Formula & System & Theory & Remark & Infrared intensity (per cell, field normal to the surface) [km/mol] \\
\hline
(101)-oriented alpha-cristobalite SiO₂ with 4.9 Q3 Si-OH surface sites per nm² & band of the bend of SiH bonded to two N and O (the higher in wavenumber of 2 such; one mode per cell) at the reacting site after the step Hf-O-H* + SiH(NMe2)3 → Hf-O-SiH(NMe2)2* + HNMe2 (earlier: HfCl4 binds at O-H and loses Cl as HCl, then H2O replaces the grafted group's Cl with OH, releasing HCl (three times)), 1.6 nm² cell & r²SCAN+rVV10 & not checked against measurements; the product may have lower forms & 22 \\
clean Si(100)-p(2×2) with buckled dimers & band of the Si-Cl stretch of Cl bonded to Si (one mode per cell) at the reacting site after the step HfCl4 → HfCl3* + Cl*, 1.2 nm² cell & rev-vdW-DF2 & not checked against measurements; the product may have lower forms & 15 \\
clean Mo(110) surface & band of the Mo-B stretch of B bonded to two Cl and three Mo (mixed with the B-Cl stretch of Cl bonded to B and two Mo; one mode per cell) at the reacting site after the step BCl3 → BCl2* + Cl*, 1.1 nm² cell & r²SCAN+rVV10 & not checked against measurements; the product may have lower forms & 0.3 \\
hydroxyl-terminated monoclinic HfO₂(1̄11) with 2.3 terminal and 2.3 bridged OH per nm² & band of the bend of CH bonded to two C and Ru (mixed with the C-C stretch of CH bonded to two C and Ru; the 2nd highest in wavenumber of 4 such; 2 modes per cell) at the reacting site after the step O-H* + Ru(EtCp)(dmpd) → O-Ru(EtCp)* + Hdmpd (dmpd = 2,4-dimethylpentadienyl), 1.3 nm² cell & r²SCAN+rVV10 & not checked against measurements; the product may have lower forms & 0.3 \\
hydroxylated α-Al2O3(0001), with 15.3 bridging OH per nm² & band of the Al-O stretch of O bonded to two Al and Ru (mixed with the Ru-O stretch of O bonded to two Al and Ru; one mode per cell) at the reacting site after the step O-H* + RuCp2 → O-Ru(C5H5)* + CpH, 1.4 nm² cell & GGA-PBEsol & not checked against measurements; the product may have lower forms & 48 \\
β-Si3N4(0001) with 6.0 NH2 and 6.0 NH per nm² & band of the Si-N stretch of NH bonded to Ru and Si (one mode per cell) at the reacting site after the step N-H* + RuCp2 → N-Ru(C5H5)* + CpH, 1.5 nm² cell & rev-vdW-DF2 & not checked against measurements; the product may have lower forms & 43 \\
clean Ru(0001) surface & band of the umbrella of CH3 bonded to O (one mode per cell) at the reacting site before the step OMe* → O* + CH3* (earlier: OMe is adsorbed alone), 1.0 nm² cell & GGA-PBEsol & not checked against measurements & 1.8 \\
(0001)-oriented hexagonal La₂O₃ with a hydroxylated surface (OH coverage: 10.0 nm⁻²) & band of the Hf-O stretch of OH bonded to Hf and two La (mixed with the skeletal bend at La bonded to eight O; bend of OH bonded to three La; one mode per cell) at the reacting site before the step O-H* + O-HfCl3* → (O)2HfCl2* + HCl (earlier: HfCl4 binds at O-H and loses Cl as HCl), 1.2 nm² cell & rev-vdW-DF2 & not checked against measurements; one of several forms of this termination & 2.0 \\
amorphous InGaZnO4 with 6.9 OH per nm² & band of the umbrella of CH3 bonded to N (mixed with the antisymmetric deformation of CH3 bonded to Si; 2 modes per cell) at the reacting site before the step O-H* + O-SiMe2(NMe2)* → (O)2SiMe2* + HNMe2 (earlier: SiMe2(NMe2)2 binds at O-H and loses NMe2 as HNMe2), 1.2 nm² cell & rev-vdW-DF2 & not checked against measurements; one small patch, and a learned potential made the glass & 1.7 \\
(2×1)-reconstructed Ge(100) surface with each dimer atom capped by a single H & band of the umbrella of CH3 bonded to N (one mode per cell) at the reacting site after the step Ge-H* + Hf(NEtMe)4 → Ge-NEtMe* + HfH(NEtMe)3, 1.3 nm² cell & r²SCAN+rVV10 & not checked against measurements; the product may have lower forms & 1.2 \\